compound  space group  system  functional  result  experiment
Ba₂SbSnAs  No. 11  -  r2SCAN meta-GGA  lattice parameter a 7.617 Å; b 4.662 Å; lattice parameter c 11.61 Å; theoretical density 5.003 g/cm³; average nearest-neighbour interatomic distance 2.938 Å; cell angle beta (conventional cell) 108.2 degrees  -
Cr₂BiTe₆  No. 162  FM state  DFT (PBEsol)  lattice parameter a 7.098 Å; lattice parameter c 5.646 Å; theoretical density 7.270 g/cm³; average nearest-neighbour interatomic distance 2.728 Å  -
Pt₃Ni₄  No. 146  -  r2SCAN meta-GGA  lattice parameter a 6.930 Å; lattice parameter c 6.492 Å; theoretical density 15.13 g/cm³; average nearest-neighbour interatomic distance 2.562 Å  -
TiNb₂  No. 63  -1% biaxial strain parallel to (100)  r2SCAN meta-GGA  lattice parameter a 3.382 Å; b 12.96 Å; lattice parameter c 4.792 Å; theoretical density 7.388 g/cm³; average nearest-neighbour interatomic distance 2.710 Å; distance from titanium to the closest atom in its first coordination shell 2.745 Å  -
C₈H₁₈N₂Te₄  No. 12  -  r2SCAN+D3(BJ)  lattice parameter a 15.97 Å; lattice parameter c 7.414 Å; theoretical density 2.451 g/cm³; average nearest-neighbour interatomic distance 1.229 Å; cell angle beta (conventional cell) 93.41 degrees; distance from carbon to the closest atom in its first coordination shell 1.089 Å  -
Y2Cr2C3  C2/m  +1% biaxial strain in the (001) plane  r2SCAN meta-GGA  lattice parameter a 10.48 Å; b 3.413 Å; lattice parameter c 5.499 Å; theoretical density 5.569 g/cm³; average nearest-neighbour interatomic distance 2.079 Å; distance from carbon to the closest atom in its first coordination shell 1.894 Å  -
ZrSnSSe₃  No. 8  +0.8% biaxial strain parallel to (100)  r2SCAN+D3(BJ)  lattice parameter a 13.87 Å; b 3.792 Å; lattice parameter c 6.647 Å; theoretical density 5.153 g/cm³; average nearest-neighbour interatomic distance 2.624 Å; distance from tin to the closest atom in its first coordination shell 2.627 Å  -
C₆H₆N₂O₄S  No. 9  pressure: 1.5 GPa  HSE06+D3  lattice parameter a 7.230 Å; b 14.13 Å; lattice parameter c 7.011 Å; theoretical density 1.879 g/cm³; average nearest-neighbour interatomic distance 1.179 Å; distance from carbon to the closest atom in its first coordination shell 1.079 Å  -
Y₂TaN₃O  No. 71  pressure: 5 GPa  HSE06 hybrid DFT  lattice parameter a 3.846 Å; b 3.946 Å; lattice parameter c 12.14 Å; theoretical density 7.511 g/cm³; average nearest-neighbour interatomic distance 2.043 Å; distance from yttrium to the closest atom in its first coordination shell 2.166 Å  -
Ag₄CuIn₃  No. 156  -  r2SCAN meta-GGA  lattice parameter a 3.107 Å; lattice parameter c 18.18 Å; theoretical density 9.170 g/cm³; average nearest-neighbour interatomic distance 2.841 Å  -
U2Ir2Ga  P4/mbm  -  DFT (PBEsol)  lattice parameter a 7.351 Å; lattice parameter c 3.537 Å; theoretical density 16.16 g/cm³; average nearest-neighbour interatomic distance 2.706 Å  -
MgV₂O₄  No. 141  pressure: 10 GPa  r2SCAN meta-GGA  lattice parameter a 5.762 Å; lattice parameter c 8.452 Å; theoretical density 4.501 g/cm³; average nearest-neighbour interatomic distance 1.929 Å; distance from oxygen to the closest atom in its first coordination shell 1.908 Å; d_max from O to its first coordination shell 2.022 Å  MgV2O4 (spinel, Fd-3m) at ambient pressure: density 4.246 g/cm³ (X-ray density)
EuReNO₂  No. 140  -  PBE+U  lattice parameter a 5.659 Å; lattice parameter c 7.839 Å  -
Ta₅Rh  No. 65  +3% [100] uniaxial strain  r2SCAN meta-GGA  lattice parameter a 3.375 Å; b 13.52 Å; lattice parameter c 4.550 Å; theoretical density 16.11 g/cm³; average nearest-neighbour interatomic distance 2.795 Å; distance from tantalum to the closest atom in its first coordination shell 2.775 Å  -
Sc₄RhAu₂Ga  No. 166  pressure: 6 GPa  r2SCAN meta-GGA  lattice parameter a 4.657 Å; lattice parameter c 22.71 Å; theoretical density 8.716 g/cm³; average nearest-neighbour interatomic distance 2.789 Å; distance from gold to the closest atom in its first coordination shell 2.784 Å; d_max from Au to its first coordination shell 3.358 Å  -
B₇NP₆  No. 119  +3% biaxial strain parallel to (001)  r2SCAN meta-GGA  lattice parameter a 3.224 Å; lattice parameter c 30.43 Å; theoretical density 2.893 g/cm³; average nearest-neighbour interatomic distance 1.936 Å; distance from boron to the closest atom in its first coordination shell 1.823 Å; d_max from B to its first coordination shell 1.969 Å  -